According to DFT-HSE06, BaCa3S4 (Cmmm) (+4.5% shear strain between [001] and [100]) has a theoretical bandgap energy of 3.2 eV.

According to DFT-HSE06, TaV2Ir3Rh3Zn3 (Imm2) has a theoretical bandgap energy of 0.0 eV.

At the SCAN level, MgSiO3 post-perovskite (Cmcm) shows a theoretical bandgap energy of 6.0 eV. Experimentally, MgSiO3 (enstatite, Pbca) has a band gap of 8.8 eV (300 K, normal-incidence specular reflectance).

At the DFT-r2SCAN level, orthorhombic LaAg₃In₂ (No. 65) shows a theoretical bandgap energy of 0.0 eV.

According to DFT-r2SCAN, monoclinic CsI₂ (No. 12) has a theoretical bandgap energy of 1.9 eV.

At the SOGGA level, Heusler TiCo₂Al shows a theoretical bandgap energy of 0.0 eV.

At the DFT-HSE06 level, BaAl2Sn2 (I4/mmm) (remark: doubtful: it relaxed to a cell whose proportions differ from the given one's by over 8%) shows a theoretical bandgap energy of 0.0 eV.

According to GLLB-SC, orthorhombic BaSnO₃ (No. 63) has a theoretical bandgap energy of 4.6 eV. In the lab, BaSnO3 (cubic perovskite, Pm-3m) shows a band gap of 3.0 eV (indirect, approximate).